{"formula": "3-layer stack of InSe in AbbA BccB AbbA stacking", "case": "stacking written from the bottom layer up, anion sites capitalized, field-effect doping with two symmetric gates, 300 K electronic temperature, no relaxation upon doping, top vacuum referenced to bottom vacuum, both extrapolated to the midpoint between the two surface atomic planes", "xc": "rev-vdW-DF2", "remark": "the same calculation in r2SCAN+rVV10 missed its lab check", "electrostatic potential step at ne = 3×10¹³ cm⁻² [mV]": 0.0}